crystal & system & theory & remark & result \\
\hline
amorphous GaZnO_x (Ga/Zn = 5/1) & Ga atom (bonded to 4 O; 3.92 Å from the defect) at an O vacancy holding two H (charge 0; as two H on metals; the missing O was bonded to 3 Ga; nearest metals Ga at 1.7 Å, Ga at 1.9 Å, Ga at 2.0 Å, Ga at 3.2 Å and Zn at 3.2 Å) & LAK on r2SCAN geometries & such values missed their lab check; a learned potential made the glass; includes a lasting rearrangement of the glass & ⁷¹Ga NMR quadrupolar coupling parameter C_Q -7.0 MHz \\
In-Ga-Zn oxide (amorphous, 3:1:2 metal atomic ratio) & Ga atom (bonded to 4 O; 3.42 Å from the defect) at interstitial H (charge -1; as H on metal; nearest metals Zn at 1.7 Å, In at 1.8 Å, In at 2.8 Å, In at 2.8 Å and Ga at 3.4 Å) & HSE06 on r2SCAN geometries & such values missed their lab check; a learned potential made the glass; usually not the lowest form at this charge & ⁷¹Ga NMR quadrupolar coupling parameter C_Q 20.0 MHz \\
In-Ga-Zn oxide (amorphous, 3:2:1 metal atomic ratio) & Ga atom (bonded to 4 O; 3.91 Å from the defect) at interstitial H (charge -1; as H on metal; nearest metals In at 1.8 Å, In at 1.9 Å, Ga at 2.9 Å, Ga at 3.0 Å and Ga at 3.1 Å) & HSE06 on r2SCAN geometries & such values missed their lab check; a learned potential made the glass; usually not the lowest form at this charge; includes a lasting rearrangement of the glass & ⁷¹Ga NMR quadrupolar coupling parameter C_Q 33.2 MHz \\
amorphous InGaO_x (In/Ga = 1/1) & Ga atom (bonded to 4 O at 1.84 to 1.87 Å), defect-free, melt-quenched sample 5 & LAK on r2SCAN geometries & such values missed their lab check; a learned potential made the glass & ⁷¹Ga NMR quadrupolar coupling parameter C_Q -19.0 MHz \\
amorphous InGaZnO$_{4}$ generated with a cooling rate of 3 K/ps & Ga atom (neighbours O at 1.82, 1.95 and 1.98 Å; H at 1.56 Å; nearest metal Zn at 3.08 Å; 1.56 Å from the defect) at an O vacancy holding one H (charge -1; as H on metal; the missing O was bonded to 3 Ga; nearest metals Ga at 1.7 Å, Ga at 2.0 Å, Ga at 2.2 Å, Ga at 3.0 Å and Zn at 3.3 Å) & r2SCAN meta-GGA & such values missed their lab check; a learned potential made the glass; metals trap two of the electrons, and in HSE06 such forms are almost never as stable as charge +1 & ⁷¹Ga NMR quadrupolar coupling parameter C_Q 27.3 MHz; electric-field-gradient (EFG) asymmetry η 0.85 \\
In-Ga-Zn oxide (amorphous, 1:4:1 metal atomic ratio) & Ga atom (bonded to 4 O at 1.83 to 1.91 Å) (the 3rd highest in coupling of 3 such), defect-free, melt-quenched sample 8 & r2SCAN with semicore states & such values missed their lab check; a learned potential made the glass & ⁷¹Ga NMR quadrupolar coupling parameter C_Q -21.4 MHz \\
amorphous In-Ga-Zn oxide (In:Ga:Zn = 2:3:1) & Ga atom (bonded to 4 O at 1.80 to 1.92 Å) (the lower in coupling of 2 such), defect-free, quenched sample 3 & LAK on r2SCAN geometries & such values missed their lab check; a learned potential made the glass & ⁷¹Ga NMR quadrupolar coupling parameter C_Q 19.0 MHz \\
amorphous In-Ga oxide (In:Ga = 2:1) & Ga atom (bonded to 5 O at 1.86 to 2.05 Å), defect-free, quenched sample 8 & LAK on r2SCAN geometries & such values missed their lab check; a learned potential made the glass & ⁷¹Ga NMR quadrupolar coupling parameter C_Q -9.0 MHz \\
amorphous GaZnO_x (Ga/Zn = 1/1) & Ga atom (neighbours O at 1.81, 1.82, 1.83 and 1.86 Å; nearest metal Zn at 2.81 Å; 2.29 Å from the defect) at interstitial H (charge +1; as a hydroxyl; nearest metals Ga at 2.3 Å, Ga at 2.3 Å, Zn at 2.4 Å, Ga at 2.7 Å and Zn at 3.0 Å) & LAK on r2SCAN geometries & such values missed their lab check; a learned potential made the glass; includes a lasting rearrangement of the glass & ⁷¹Ga NMR quadrupolar coupling parameter C_Q -14.4 MHz; electric-field-gradient (EFG) asymmetry η 0.47 \\
amorphous InGaO_x (In/Ga = 1/5) & Ga atom (with a share of the trapped electrons; neighbours O at 1.89, 1.89 and 1.91 Å; nearest metal In at 2.58 Å; 3.81 Å from the defect) at an O vacancy holding one H (charge -1; as H on metal; the missing O was bonded to 3 Ga; nearest metals Ga at 1.7 Å, Ga at 1.8 Å, Ga at 2.2 Å, In at 3.2 Å and Ga at 3.4 Å) & HSE06 on r2SCAN geometries & such values missed their lab check; a learned potential made the glass; metals trap two of the electrons, and in HSE06 such forms are almost never as stable as charge +1 & ⁷¹Ga NMR quadrupolar coupling parameter C_Q -20.5 MHz; electric-field-gradient (EFG) asymmetry η 0.23 \\
amorphous InGaO_x (In/Ga = 1/2) & Ga atom (bonded to 5 O; 2.74 Å from the defect) at interstitial H (charge -1; as a hydroxyl; nearest metals Ga at 2.4 Å, Ga at 2.5 Å, Ga at 2.7 Å, Ga at 2.8 Å and In at 3.2 Å) & r2SCAN meta-GGA & such values missed their lab check; a learned potential made the glass; it may ionize in a larger cell; metals trap two of the electrons, and in HSE06 such forms are almost never as stable as charge +1 & ⁷¹Ga NMR quadrupolar coupling parameter C_Q 20.8 MHz; electric-field-gradient (EFG) asymmetry η 0.18 \\
amorphous InGaO_x (In/Ga = 3/1) & Ga atom (bonded to 5 O at 1.87 to 2.02 Å), defect-free, melt-quenched sample 6 & r2SCAN with semicore states & such values missed their lab check; a learned potential made the glass & ⁷¹Ga NMR quadrupolar coupling parameter C_Q -15.5 MHz \\
In-Ga-Zn oxide (amorphous, 1:3:2 metal atomic ratio) & Ga atom (bonded to 4 O; 3.29 Å from the defect) at interstitial H (charge +1; as a hydroxyl; nearest metals Ga at 2.4 Å, In at 2.6 Å, Ga at 2.7 Å, Zn at 2.9 Å and Ga at 3.2 Å) & HSE06 on r2SCAN geometries & such values missed their lab check; a learned potential made the glass & ⁷¹Ga NMR quadrupolar coupling parameter C_Q 13.9 MHz \\
In-Ga-Zn oxide (amorphous, 2:1:2 metal atomic ratio) & Ga atom (bonded to 4 O; to 5 O without the defect; 1.99 Å from the defect) at an O vacancy (charge +2; the missing O was bonded to 2 In and 1 Ga; nearest metals Ga at 2.0 Å, In at 2.4 Å, In at 2.4 Å, Zn at 3.1 Å and Ga at 3.3 Å) & LAK on r2SCAN geometries & such values missed their lab check; a learned potential made the glass & ⁷¹Ga NMR quadrupolar coupling parameter C_Q 6.6 MHz \\
In-Ga-Zn oxide (amorphous, 5:1:3 metal atomic ratio) & Ga atom (with a share of the trapped electrons; neighbours O at 1.81, 1.86 and 1.89 Å; nearest metal In at 2.66 Å; 2.52 Å from the defect) at an O vacancy holding one H (charge -1; as H on metal; the missing O was bonded to 1 In, 1 Ga and 1 Zn; nearest metals Zn at 1.5 Å, In at 2.1 Å, Ga at 2.5 Å, Zn at 3.3 Å and Zn at 3.4 Å) & HSE06 on r2SCAN geometries & such values missed their lab check; a learned potential made the glass; it may ionize in a larger cell; metals trap two of the electrons, and in HSE06 such forms are almost never as stable as charge +1 & ⁷¹Ga NMR quadrupolar coupling parameter C_Q -15.4 MHz; electric-field-gradient (EFG) asymmetry η 0.73 \\
amorphous GaZnO_x (Ga/Zn = 2/1) & Ga atom (with a share of the trapped electrons; neighbours O at 1.90, 1.90, 2.23 and 2.30 Å; nearest metal Ga at 2.62 Å; 1.48 Å from the defect) at an O vacancy (charge 0; the missing O was bonded to 2 Ga and 1 Zn; nearest metals Ga at 1.5 Å, Ga at 1.5 Å, Zn at 2.3 Å, Ga at 2.9 Å and Ga at 3.3 Å) & LAK on r2SCAN geometries & such values missed their lab check; a learned potential made the glass; the sign means little, as η is near 1 & ⁷¹Ga NMR quadrupolar coupling parameter C_Q 26.3 MHz; electric-field-gradient (EFG) asymmetry η 0.92 \\
amorphous Ga2O3 & Ga atom (bonded to 4 O; 3.52 Å from the defect) at an O vacancy with one H 2.9 Å away (charge -1; as H on metal; the missing O was bonded to 3 Ga; the metals nearest to the vacant site are Ga at 1.3 Å, Ga at 1.6 Å, Ga at 2.6 Å, Ga at 3.5 Å and Ga at 3.5 Å) & HSE06 on r2SCAN geometries & such values missed their lab check; a learned potential made the glass; metals trap two of the electrons & ⁷¹Ga NMR quadrupolar coupling parameter C_Q -22.2 MHz \\
In-Ga-Zn oxide (amorphous, 1:2:1 metal atomic ratio) & Ga atom (bonded to 4 O; 3.58 Å from the defect) at an O vacancy with one H 2.3 Å away (charge -1; as H on metal; the missing O was bonded to 1 In, 2 Ga and 1 Zn; the metals nearest to the vacant site are Ga at 1.6 Å, In at 1.7 Å, Ga at 2.5 Å, Zn at 2.6 Å and In at 3.7 Å) & HSE06 on r2SCAN geometries & such values missed their lab check; a learned potential made the glass; metals trap two of the electrons, and in HSE06 such forms are almost never as stable as charge +1 & ⁷¹Ga NMR quadrupolar coupling parameter C_Q 24.4 MHz \\
In-Ga-Zn oxide (amorphous, 2:1:3 metal atomic ratio) & Ga atom (bonded to 4 O at 1.82 to 1.90 Å), defect-free, melt-quenched sample 4 & LAK on r2SCAN geometries & such values missed their lab check; a learned potential made the glass; the sign means little, as η is near 1 & ⁷¹Ga NMR quadrupolar coupling parameter C_Q 14.0 MHz \\
In-Ga-Zn oxide (amorphous, 5:1:6 metal atomic ratio) & Ga atom (bonded to 4 O; 3.39 Å from the defect) at interstitial H (charge +1; as a hydroxyl; nearest metals In at 2.6 Å, In at 2.7 Å, In at 2.7 Å, Zn at 2.9 Å and Ga at 2.9 Å) & r2SCAN meta-GGA & such values missed their lab check; a learned potential made the glass; includes a lasting rearrangement of the glass & ⁷¹Ga NMR quadrupolar coupling parameter C_Q 10.6 MHz; electric-field-gradient (EFG) asymmetry η 0.52 \\
amorphous GaZnO_x (Ga/Zn = 1/2) & Ga atom (bonded to 4 O; 3.98 Å from the defect) at an O vacancy (charge +2; the missing O was bonded to 4 Zn; nearest metals Zn at 1.9 Å, Zn at 2.1 Å, Zn at 2.4 Å, Zn at 3.0 Å and Zn at 3.3 Å) & r2SCAN meta-GGA & such values missed their lab check; a learned potential made the glass & ⁷¹Ga NMR quadrupolar coupling parameter C_Q -11.3 MHz; electric-field-gradient (EFG) asymmetry η 0.59 \\